DFT results

With rev-vdW-DF2, we obtain for MoHCp2 adsorbed on Si-terminated tetragonal MoSi2(112) (remark: this method missed its lab check) a formation energy w.r.t. Mo(s) + CH₄(g) + H₂(g) of 10.06 eV. With BEEF-vdW on rescaled rev-vdW-DF2 geometries, we obtain for the CoAl(110) slab with one F atom substituted at the Co site 0.2 Å below its Al/Co-terminated surface (F moves off-site on relaxation) (remark: the same calculation in rev-vdW-DF2 missed its lab check on pure metals; run without spin, though it may be magnetic) an E_sub (F from HF(g) − ½ H₂(g), Co to FM bulk Co) of -0.68 eV and a solute segregation energy (zero at the corresponding site 4.1 Å deep, negative where this site is more stable) of -3.28 eV. With r2SCAN+rVV10, we obtain for the etch step (*CH2)2(*O)SiF + H(g) → (*CH2)(*O)SiHF + *CH2• (H• breaking the Si-C back bond, from the Si side; CH2 in place of two of the site's O neighbours) on α-cristobalite SiO₂(101) with 4.9 single Si-OH groups per nm² (periodic surface cell, 1.63 nm² in area) a silicon-hydrogen distance in the transition-state geometry, for the bond that forms of 1.60 Å, a Si-C separation at the saddle point (bond broken in the reaction) of 2.08 Å and a lower bound on the imaginary frequency of the transition state of 151 cm⁻¹. With PBE0-D3(BJ)//ωB97X-D3(BJ), we obtain for the gas-phase dissociative electron attachment e⁻ + SnCl3(OCH2CF3) → SnCl2(OCH2CF3) + Cl⁻ (remark: not checked against measurements) a 0 K thermochemical threshold energy of -0.07 eV. Calculations on an O atom (bonded to 1 Ga and 2 Zn at 1.88 to 2.01 Å) in amorphous InGaZnO4 of low density (5.24 g/cm³) (defect-free, quenched sample 2) with LAK on r2SCAN geometries (remark: such values missed their lab check; a learned potential made the glass) yield a nuclear quadrupole coupling constant C_Q of ¹⁷O of 3.00 MHz. Calculations on the reaction AlCl3(g) + H* → AlCl2* + HCl(g) (exchange with a surface group; the molecule's Cl atom bonds to the surface group's H atom, and the rest of the molecule stays on the surface) at a surface Ga atom on H/GaN(0001) (H on 3 of every 4 surface atoms, 1.05 nm² slab cell) with r2SCAN+rVV10 yield a zero-point correction to the activation barrier (from an intermediate) of -0.09 eV, a ZPE(TS) − ZPE(separated reactants) of -0.04 eV, a zero-point energy correction to the adsorption energy before reaction of 0.03 eV and a zero-point energy correction to the reaction energy from the separated reactants to the separated products of -0.02 eV. With rev-vdW-DF2, we obtain for Ti(CH3C(CH3)O) adsorbed on Si-terminated C54-TiSi2(111) a q_ads (Bader) of 0.67 e, a ΔWF on adsorption, 1.36 nm² per adsorbate of -0.22 eV and a highest adsorbate normal-mode frequency (harmonic approximation) of 3024 cm⁻¹. Calculations on a 5-layer stack of BN in Ab Bc Cb Ba Ac stacking (stacking order: bottom → top, anions: uppercase) with rev-vdW-DF2 with spin-orbit coupling (remark: not checked against measurements) yield an average electrostatic potential at the atoms of layer 2 relative to those of layer 1 (layers numbered from the bottom) of 160.9 mV, an average electrostatic potential at the atoms of layer 3 relative to those of layer 2 (layers numbered from the bottom) of 8.1 mV, an average electrostatic potential at the atoms of layer 4 relative to those of layer 3 (layers numbered from the bottom) of 136.9 mV and an average electrostatic potential at the atoms of layer 5 relative to those of layer 4 (layers numbered from the bottom) of 108.0 mV. Calculations on the gas-phase oxidative addition RhCl(CO) + CH3OH → RhH(CH3O)Cl(CO) with transition-state theory with Eckart tunneling on PW6B95-D3(BJ)//ωB97X-D3(BJ) (remark: the same calculation in ωB97M-V missed its lab check on rates; needs a change of spin, so may be far slower; may be far slower at low pressure) yield a decadic logarithm of the infinite-pressure rate coefficient in cm³ s⁻¹ molecule⁻¹ for the singlet route at 100 °C of -19.8, a decadic logarithm of the infinite-pressure rate coefficient in cm³ s⁻¹ molecule⁻¹ for the singlet route at 200 °C of -18.6, a decadic logarithm of the infinite-pressure rate coefficient in cm³ s⁻¹ molecule⁻¹ for the singlet route at 300 °C of -17.8 and a decadic logarithm of the infinite-pressure rate coefficient in cm³ s⁻¹ molecule⁻¹ for the singlet route at 400 °C of -17.2. Calculations on an O atom (neighbours Ga at 1.85 Å (which has 3 O), Ga at 1.85 Å (4 O), Zn at 1.94 Å (3 O); 2.44 Å from the defect) at an O vacancy (charge +1; the missing O was bonded to 3 Ga and 1 Zn; nearest metals Ga at 1.6 Å, Zn at 2.2 Å, Ga at 2.5 Å, Ga at 2.5 Å and Ga at 3.2 Å) in a-GaZnO (Ga:Zn = 5:1) with LAK on r2SCAN geometries (remark: not checked against measurements; a learned potential made the glass; this form is never the stable one in HSE06) yield a contact hyperfine parameter for O-17 of -82.0 MHz, a ¹⁷O hyperfine coupling Axx (smallest-magnitude principal value) of -70.0 MHz, a ¹⁷O hyperfine coupling Ayy (intermediate-magnitude principal value) of -71.0 MHz and a principal ¹⁷O hyperfine coupling constant of largest magnitude of -104 MHz. Calculations on SiBr₂* → SiBr* + Br* on the Si-terminated NbSi₂(101̄2) surface with rev-vdW-DF2 (remark: this method missed its lab check) yield an activation barrier relative to the adsorbed reactant of 0.06 eV and an ETS − E(gas-phase reactant) of -2.05 eV. With PBEsol Born charges, we obtain for the cell's unreacted O-H bonds (19, held in place) around the step O-H* + SiH3(NSi2H6) → O-SiH3* + disilazane on hydroxylated α-Al2O3(0001), with 15.3 bridging OH per nm² (1.4 nm² cell) (remark: not checked against measurements; the product may have lower forms; rough, from few k-points) a summed IR stretch intensity (after the step, E ⊥ surface) of 119 km/mol. With rev-vdW-DF2, we obtain for one Mg atom on a free-standing 1H-TaS₂ monolayer with a top-bottom S vacancy pair at the closest possible separation (at the site where it adsorbs) a q_Bader(Mg) of 1.36 e, a Hirshfeld spin moment of Mg of 0.00 μB, a total spin moment of the cell of 0 μB, a minimum Mg–S distance of 2.54 Å and a minimum Mg–Ta distance of 2.90 Å. Calculations on a surface Si atom (bonded to Br and 3 Si; 2.1 Å below the surface's top heavy atom; one of 8 alike) of Br-terminated Si(100)-(2×1) (one Br per dimer atom) with r2SCAN ΔSCF on r2SCAN+rVV10 geometries (remark: its lab check passed, but had no case like this) yield a Si 2p3/2 CEBE (vs. vacuum, calibrated to one measured line) of 105.45 eV, a Si 2p3/2 CLS relative to the substrate component of 0.76 eV, a Si 2p3/2 initial-state shift vs. the substrate line of 0.60 eV and a final-state contribution to the Si 2p3/2 core-level shift relative to the substrate peak of 0.16 eV. Calculations on a Zn atom (neighbours O at 1.92, 1.93 and 1.95 Å; nearest metal In at 2.92 Å; 2.06 Å from the defect) at an O vacancy (charge +1; the missing O was bonded to 1 In and 2 Zn; nearest metals In at 1.7 Å, Zn at 2.1 Å, Zn at 2.7 Å, In at 3.6 Å and In at 3.6 Å) in a-InZnO (In:Zn = 5:1) with r2SCAN meta-GGA (remark: a learned potential made the glass; this form is never the stable one in HSE06) yield a Ns↑ − Ns↓ in the atom's PAW sphere of 0.008 electrons, a p spin population ρp inside the atom's PAW sphere of 0.026 electrons and an atomic d spin population ρd within the PAW radius of 0.019 electrons. With HISS + transition-state theory with a kT/h prefactor, we obtain for an O vacancy near the interface of amorphous Al2O3 on amorphous InGa3Zn2O8 (5.1 Å into the amorphous Al2O3 from interface 2, total charge +1, reaction: H in the O vacancy → the vacancy + H on a nearby anion) (remark: one path at one site in one model; the products have a lower arrangement; not checked against measurements) a log10 kr (s⁻¹, ZPE-corrected, T = 125 °C) of 10.9 and a log10 kr (s⁻¹, ZPE-corrected, T = 400 °C) of 12.0. With r2SCAN+rVV10, we obtain for Cu single atom on defective free-standing 1H-WSe₂ monolayer with one missing W atom (adsorbed from above, 80-atom sheet supercell) a HOMO energy referenced to vacuum at the atom-bearing face of -5.01 eV and a bottom empty electronic level, measured from the vacuum level on the side where the atom sits of -4.66 eV. Calculations on one impact of a neutral 25 eV Ar atom on initially bare Cu(111), after adding 9.1 Cl per nm² (incident along the normal, on a line that passes 0.30 Å from Cu 0.5 Å below the top and 1.30 Å from Cu 2.5 Å below the top, slab at 0 K) with r2SCAN molecular dynamics (remark: not checked against measurements; one trajectory, not a mean) yield a kinetic energy of the scattered Ar of 3.31 eV, a final-to-initial energy ratio of scattered Ar of 13.2 %, a final polar angle of the scattered Ar atom relative to the surface normal of 5 deg and a scattering angle θ of reflected argon (from the direction of incidence) of 175 deg. With binary-encounter-Bethe (BEB) theory on Hartree-Fock orbitals with an ωB97M-V threshold, we obtain for gaseous Rh(CO)2(NO) (name: dicarbonyl(nitrosyl)rhodium) (remark: not checked against measurements; Hartree-Fock's electronic state may differ from DFT's) an electron-impact ionisation rate coefficient for Maxwellian electrons at kT = 2 eV of 3.6e-16 m³/s, an electron-impact ionisation rate coefficient for Maxwellian electrons at kT = 3 eV of 2.5e-15 m³/s, an electron-impact ionisation rate coefficient for Maxwellian electrons at kT = 5 eV of 1.5e-14 m³/s and an electron-impact ionisation rate coefficient for Maxwellian electrons at kT = 10 eV of 7.7e-14 m³/s. With harmonic transition-state theory on rev-vdW-DF2, we obtain for the reaction RuCp2* → Ru(cyclo[CCHCHCHCH])(Cp)* + H* on Ru(10-11) (remark: this method missed its lab check on barriers) a log10 of the forward rate constant in s⁻¹ at 200 °C of 10.4, a log10 of the forward rate constant in s⁻¹ at 300 °C of 10.9, a log10 of the forward rate constant in s⁻¹ at 400 °C of 11.2, a log10 of the reverse rate coefficient in s⁻¹ per surface site at 300 °C, for unit coverages of the reacting species of -16.1 and a log10 γ at 300 °C, γ = reaction probability per gas-surface collision of 0.0. With r2SCAN on r2SCAN+rVV10 geometries, we obtain for a surface Si atom (bonded to Si and 2 Ge, and to I of the adsorbate; 0.6 Å below the adsorbate-free surface's top heavy atom) beside reacted SiH2I2 (split into H2ISi (on Ge and Si) and I (on Si)) on bare Si0.5Ge0.5(100), with buckled dimers (p(2×2)) (coverage 0.82 per nm²) (remark: one random arrangement of the alloy; other products may be lower) a Si Bader charge (ground state) of 0.16 e and a final-state partial charge on Si from Bader analysis, including the charge of the core hole of -0.59 e. Calculations on Zr_Al in Al₃Sc(111) (top surface layer, Al/Sc-terminated) with RPBE on rescaled rev-vdW-DF2 geometries (remark: the same calculation in rev-vdW-DF2 missed its lab check on pure metals) yield a substitutional energy of Zr at the Al site (μ_Zr and μ_Al from the pure solids) of 0.77 eV and a solute segregation energy (zero at the corresponding site 4.9 Å deep, negative where this site is more stable) of -0.26 eV. With LAK on r2SCAN geometries, we obtain for an O atom (bonded to 3 In and 1 Ga; 3.02 Å from the defect) at interstitial H (charge +1; as a hydroxyl; nearest metals Ga at 2.4 Å, Zn at 2.7 Å, In at 2.7 Å, Ga at 2.8 Å and In at 3.0 Å) in In-Ga-Zn oxide (amorphous, 1:2:1 metal atomic ratio) (remark: such values missed their lab check; a learned potential made the glass) a nuclear quadrupole coupling constant C_Q of ¹⁷O of 1.51 MHz. Calculations on (001)-oriented polar orthorhombic Hf₀.₅Zr₀.₅O₂ (space group Pca2_1) between short-circuited (110)-oriented molybdenum electrodes (8 cation planes thick, ordered alloy, bcc Mo strained to fit the film, abrupt single-domain model, polarization counted from cubic fluorite, polarized from bottom to top, with one O vacancy between cation planes 4 and 5 from the bottom, on a site that is fourfold in the bulk, one per 79 Å², neutral cell) with LDA on r2SCAN+rVV10 geometries (remark: not checked against measurements) yield a vacancy creation energy referred to O₂ at 0 K, with no correction of 6.53 eV. With r2SCAN+rVV10, we obtain for Ti-site co-substituted α-PbO₂-type TiO₂ (1 Mg + 2 Ta, 8-f.u. cell) (most stable of the configurations tested, unstressed, P1 space group) (remark: not checked against measurements; the α-PbO2-type cell's phonons weren't tested) a min. lattice const. of 4.592 Å, a middle lattice parameter of 4.944 Å, a length of the longest unit-cell vector of 5.560 Å, a V/Z of 31.55 Å3 and a maximum displacement d_max from ideal sites of 0.11 Å. Calculations on SiI₃CH₂CHCH₂(ads) → CH₂CHCH₂(ads) + SiI₃(ads) on δ-Ni₂Si(100) with Ni termination, axes b < a < c with RPBE//rev-vdW-DF2 (remark: not checked against measurements) yield an energy change of the surface reaction, each species adsorbed on its own of -1.14 eV. With unimolecular rate theory on ωB97M-V//PBE0-D3(BJ), we obtain for gaseous CH2CCHC(CH2)OH (10 Pa in 100 Pa of N2) (remark: this method missed its lab check on main-group rates; faster routes may be missing) a base-10 logarithm of the total one-step unimolecular dissociation rate in s⁻¹ at 100 °C of -28.5, a base-10 logarithm of the total one-step unimolecular dissociation rate in s⁻¹ at 200 °C of -19.7, a base-10 logarithm of the total one-step unimolecular dissociation rate in s⁻¹ at 300 °C of -13.8, a base-10 logarithm of the total one-step unimolecular dissociation rate in s⁻¹ at 400 °C of -9.6 and a temperature giving a total first-order rate constant of 0.01 s⁻¹ for one-step unimolecular decomposition of 670 °C. With PBE0-D3(BJ)//ωB97X-D3(BJ), we obtain for gaseous Y(MeCp) (name: (methylcyclopentadienyl)yttrium) (remark: a ground state's spin is unsure) a singlet–triplet splitting ΔEST (triplet minus singlet, no ZPE) of 0.12 eV. With RPBE//r2SCAN+rVV10, we obtain for the reaction O(surface) + F2(g) → 2 F(surface) + 1/2 O2(g) on TiO₂ (anatase) (101) surface, clean before treatment, with O loss of 5.2 atoms/nm² compensated by 2 F per lost O (periodic surface cell, 1.16 nm² in area) (remark: not checked against measurements) an average ΔE of reaction over the coverage range from zero to the present coverage of -4.08 eV. With r2SCAN meta-GGA, we obtain for t-phase ZrO₂ (P42/nmc) with 12.5% Sm (cation-site basis) and 3.12% compensating O vacancies (O-site basis) (fully relaxed, single Zr₂₈Sm₄O₆₂ SQS) (remark: the same calculation in r2SCAN+rVV10 missed its lab check; the tetragonal cell is distorted, and is tetragonal only on average; the cell is held, and may deform if free) an average clamped static dielectric constant of 39.2, a lowest principal static κ at fixed strain of 30.1, a middle eigenvalue of the static dielectric tensor at fixed strain of 36.1 and an ε_max^S (static, largest principal value) of 51.4. Calculations on Zr-N cleavage by F⁻(aq) in Zr(OH)₃-NH₂ (oxidized Zr nitride surface, cluster model) (3 additional explicit H₂O, etchant at 1 mol L⁻¹, path starting with binding of the new group at the metal center) with PBE0-D3(BJ)/SMD//B3LYP-D4 (remark: this method missed its lab check; includes the metal's uptake of water; the metal may hold too few waters) yield a ΔGRC relative to isolated reactants (T = 25 °C) of -65.4 kJ mol⁻¹, a relative Gibbs energy of TS1 (Zr-F formation, 25 °C, separated reactants taken as zero) of -34.6 kJ mol⁻¹, a ΔG of the intermediate vs. separated reactants (bond intact, new ligand other than H2O on the metal, 25 °C) of -93.3 kJ mol⁻¹, a G_rel(TS2) at 25 °C (Zr–N bond rupture, isolated reactants = 0) of -58.1 kJ mol⁻¹ and a Gibbs energy ΔG of the post-reactive complex relative to the reactants at infinite separation (25 °C) of -81.5 kJ mol⁻¹. With ωB97M-V/SMD//B3LYP-D4 with no outer waters, we obtain for [MoO₂(C₆H₆O₇)(OH)]⁻ in aqueous solution (distorted octahedral, singlet, ligand bound by 1 alcohol O and 2 carboxyl O, protonated at carboxyl O ×2; ligand, in any protonation state: citrate) a HOMO eigenvalue of -10.112 eV, an E(LUMO) (may correspond to a diffuse state) of 0.318 eV, a continuum solvation energy of -268.1 kJ mol⁻¹ and a dipole moment about the center of mass of 6.92 D.